DFT results

When Ba2MgSe3 (space group Pnma) (at 300 K) is calculated with r2SCAN+rVV10, the median speed (heat carriers along the worst direction) is 1.5 km/s and the median lifetime (heat carriers along the worst direction) is 15 ps.
When mobile electrons in Ca4YO(BO3)3 (space group Cm) is calculated with r2SCAN + SOC, the Seebeck coefficient at 900 K (doping 1e+18 per cm³) is -621 μV/K, the Seebeck coefficient at 900 K (doping 1e+19 per cm³) is -424 μV/K, the Seebeck coefficient at 900 K (doping 1e+20 per cm³) is -235 μV/K and the Seebeck coefficient at 900 K (doping 1e+21 per cm³) is -79 μV/K.
When ZnGaAlSe4 (space group I-4) is calculated with r²SCAN, the static permittivity is 9.1.
We ran r²SCAN on Na5Gd4Si4O16F (space group I-4) (at 300 K) and found that its frequency below which heat is carried in 100 nm grains (50%) is 53 cm-1 and its frequency below which heat is carried in 100 nm grains (90%) is 255 cm-1.